Computed values

trigonal In₄NAs₃ (#156) (cell parameters taken from In₄NP₃) was studied in DFT (PBEsol), where its density of states within about 0.2 eV of the Fermi level equals 0.086 states/eV per atom, its shear modulus (Hill average) equals 18.88 GPa, its Young's modulus (Hill average) equals 52.99 GPa, its elastic constant C11 equals 114.0 GPa, its elastic constant C12 equals 78.16 GPa and its elastic constant C13 equals 72.12 GPa.
hexagonal Hf₆RuTeSe (#174) was studied in DFT (r2SCAN), where its density of states within about 0.2 eV of the Fermi level equals 0.525 states/eV per atom.